First-principles data

rev-vdW-DF2 gives an ordered monolayer of the thiol C7H8S (R-SH → RS* + ½ H2, R = benzyl) on unmodified copper (100) (remark: this kind of calculation missed its lab check; without the metal adatoms that real thiolates bind) a packing density with the lowest energy per molecule (out of 3.94, 4.51 and 5.26) of 3.94 molecules/nm².

BEEF-vdW on rev-vdW-DF2 geometries predicts that an ordered monolayer of the carboxylic acid C12H24O3 (R-COOH → RCOO* + ½ H2, R = 11-hydroxyundecyl) on bare (110) surface of NiAl (remark: this kind of calculation missed its lab check) has a packing density with the lowest energy per molecule (out of 3.46 and 4.33) of 4.33 molecules/nm².

r²SCAN+rVV10 on rev-vdW-DF2 geometries gives an ordered monolayer of the thiol C12H26S (R-SH → RS* + H*, R = dodecyl, H* on a surface anion) on bare α-Al2O3(1-102) (remark: this kind of calculation missed its lab check) a packing density with the lowest energy per molecule (out of 2.74 and 4.11) of 4.11 molecules/nm².

r²SCAN+rVV10 on rev-vdW-DF2 geometries predicts that an ordered monolayer of the carboxylic acid C13H23F3O2 (R-COOH → RCOO* + ½ H2, R = 12,12,12-trifluorododecyl) on bare Rh(111) (remark: this kind of calculation missed its lab check) has a packing density with the lowest energy per molecule (out of 3.22, 4.02 and 4.6) of 4.02 molecules/nm².

r²SCAN+rVV10 on rev-vdW-DF2 geometries predicts that an ordered monolayer of the carboxylic acid C8H8O2 (R-COOH → RCOO* + ½ H2, R = benzyl) on bare (100) surface of TiN (remark: this kind of calculation missed its lab check) has a packing density with the lowest energy per molecule (out of 3.2, 3.74 and 4.48) of 3.20 molecules/nm².

r²SCAN+rVV10 on rev-vdW-DF2 geometries predicts that an ordered monolayer of the phosphonic acid C11H23O3P (R-PO(OH)2 → RPO3H* + ½ H2, R = undec-10-enyl) on unmodified gold (111) (remark: this kind of calculation missed its lab check; without the herringbone reconstruction) has a packing density with the lowest energy per molecule (out of 3.43, 3.92 and 4.58) of 4.58 molecules/nm².

r²SCAN+rVV10 on rev-vdW-DF2 geometries gives an ordered monolayer of the aminosilane C8H21NSi (O-H* + R-SiMe2(NMe2) → O-SiMe2R* + HNMe2, R = butyl) on hydroxylated rutile SnO2(110), with 4.7 terminal OH and 4.7 bridging OH per nm² (remark: this kind of calculation missed its lab check; sensitive to the slab's thickness) a packing density with the lowest energy per molecule (out of 2.33 and 3.11) of 2.33 molecules/nm².

rev-vdW-DF2 gives an ordered monolayer of the phosphonic acid C8H19O3P (R-PO(OH)2 → RPO3H* + ½ H2, R = octyl) on unmodified palladium (111) (remark: this kind of calculation missed its lab check; r2SCAN+rVV10's magnetism here may be an artefact; at one density or more, without spin, though the layer may be magnetic) a packing density with the lowest energy per molecule (out of 3.81, 4.36 and 5.09) of 3.81 molecules/nm².